Simulation summary

SiH₄ on GaN(0001) carrying F at a 3:4 ratio to the top Ga atoms, coverage 0.95 per nm², reacted: split into SiH3 (on F) and H (on Ga), 1 Si-H bond opened
functional: ωB97M-V//r²SCAN+rVV10
remark: not checked against measurements; the slab has an unscreened polarization field; other products may be lower
reactive adsorption energy from the gas (negative if exothermic): -1.42 eV

CuAu-type GaInAs₂, H–Si defect pair (Hᵢ–Si_{Ga}), In and Ga in alternate (001) planes (the real alloy is mostly random), charge 0, atom: As with 1 Si at 2.38 Å, 1 Ga at 2.49 Å and 2 In at 2.65 Å, 2.4 Å from the defect
functional: HSE06 ΔSCF on r²SCAN geometries
remark: such values missed their lab check; one k-point can split like atoms by about 0.3 eV
As 3d XPS chemical shift relative to the defect-free host: 0.21 eV

indium zinc oxide (amorphous, 1 In per 2 Zn), Zn atom (bonded to 4 O at 1.92 to 2.05 Å), quenched structure 1, no defects
functional: HSE06 on r²SCAN geometries
remark: such values missed their lab check; a learned potential made the glass
QCC C_Q for Zn-67: 20.0 MHz

layered hexagonal (held flat) GaN with B on 4.17% of the cation sites, clamped to the wurtzite phase's (0001) plane at 0% biaxial strain, one quasi-random Ga46B2N48 cell
functional: DFT-r2SCAN
remark: not checked against measurements
unit-cell parameter a: 3.158 Å
unit-cell dimension along the c axis: 5.224 Å

one Ir atom on free-standing monolayer 1H-WS2 with one W vacancy
functional: rev-vdW-DF2 on r²SCAN+rVV10 geometries
remark: not checked against measurements; a lower path may be missing; leaving the opening costs more
ΔE‡ for passage through the sheet, relative to the landing site: 0.27 eV

bare TiN(100), reaction [CHO2]* + MoCl5 → Cl* + [CHO2]MoCl4* at a full inhibitor layer of HCOOH (bound by HCOOH → CHO2* + ½ H2; 5.6 per nm²), 1.78 nm² cell, gas at 10 Pa
functional: transition-state theory on rev-vdW-DF2//r²SCAN+rVV10
remark: not checked against measurements; each molecule is taken to wait as the bound ion; from a constrained structure, not a true saddle; its electronic state is in doubt; the adsorbed precursor is ionized, so this holds only at about one per cell; the product can fall back, so it assumes a further step that takes 1 s; with estimated vibrations
log10 of the net turnover frequency in s⁻¹ at 250 °C, neglecting competing reactions: -6.1
log10 of the net turnover frequency in s⁻¹ at 400 °C, neglecting competing reactions: -8.0
log10 of the net turnover frequency in s⁻¹ at 550 °C, neglecting competing reactions: -9.3

β-Ga2O3 (C2/m), N on O's site next to N on O's site, charge -1, spin 1/2, on the O site with 3 Ga at a mean 1.87 Å and the O site with 3 Ga at a mean 1.87 Å, about C2h symmetry, nucleus: O with 3 Ga at 1.84 to 1.95 Å, 3.15 Å from the atom with the most spin, mean of 2 alike
functional: r²SCAN on HSE06 geometries
remark: this charge is never the stable one
¹⁷O CQ: 6.45 MHz
spin density integrated over the atom's Voronoi cell: 0.011 electrons

antipolar orthorhombic (Pbca) HfO₂ doped with 6.25 cat.% Ce, epitaxial constraint: polar phase (111), biaxial strain +2%, orientation of lowest energy for this phase, 1 SQS, Hf₃₀Ce₂O₆₄
functional: HSE06 on r²SCAN+rVV10 geometries
remark: not checked against measurements
calculated band gap Eg (counting any defect levels): 3.9 eV